WP4 (tungsten phosphide) in #15 by r2SCAN meta-GGA -> single-crystal elastic constant C46 -6.3 GPa
Li4PmDy3Se8 (lithium promethium dysprosium selenide) in #166 by r2SCAN meta-GGA -> conduction-band effective mass 0.49 m₀
carbon tetrafluoride in #15 by r2SCAN+rVV10 -> d_NN(C–F) 1.32 Å
La3ZnN in Pnma by r2SCAN+rVV10 -> unscreened intraband plasma energy 1.61 eV, minimum unscreened plasma energy over polarizations 1.48 eV, ħω of the lowest plasmon 11.48 eV, plasmonic quality factor −ε_1/ε_2 at 633 nm 0.12, solar absorptance of an opaque sample 44 %, luminous transmittance of a 10 nm thick film 27 %
Cs3Pb2CuCl9 (cesium lead copper chloride) in #164 by r2SCAN+rVV10 -> absolute value of the spin moment μ_S at the Cu site (SOC included) 0.44 μ_B
antiperovskite Nd3InN in #221 by r2SCAN meta-GGA -> N 2p PDOS per atom integrated over occupied states 4.0, occupied N 2p band center relative to the Fermi level -3.21 eV
ZnInRhO4 (zinc indium rhodium oxide) in #74 by HSE06 hybrid DFT -> computed E_g 2.6 eV
Sc-Mg-Zn-Al compound ScMgZnAl in #47 by r2SCAN meta-GGA -> imaginary part of the dielectric constant due to interband transitions at 0.5 eV 37, imaginary part of the dielectric constant due to interband transitions at 0.75 eV 30, imaginary part of the dielectric constant due to interband transitions at 1 eV 25, imaginary part of the dielectric constant due to interband transitions at 1.25 eV 19, imaginary part of the dielectric constant due to interband transitions at 1.5 eV 20, imaginary part of the dielectric constant due to interband transitions at 2 eV 20
SrBiO2Br in #63 by r2SCAN meta-GGA -> main component V_zz of the EFG tensor at Sr 4.33 ×10²¹ V/m², strontium electric field gradient (EFG) asymmetry parameter 0.36, size of the Sr NMR quadrupolar coupling C_Q 31.9 MHz, highest ν_NQR(Sr) 5.26 MHz, main component V_zz of the EFG tensor at Bi -37.2 ×10²¹ V/m², bismuth electric field gradient (EFG) asymmetry parameter 0.34
RbK2As (rubidium potassium arsenide) in #225 by r2SCAN+rVV10 -> formation energy -0.5 eV/atom
Y3CoGa in C2/m by r2SCAN meta-GGA -> ρ × λ (worst axis) 68.8 ×10⁻¹⁶ Ω m²
Pd-Pt-Zn compound Pd3Pt2Zn in #65 by r2SCAN meta-GGA -> D(E_F) with spin-orbit interaction 0.87 per eV per atom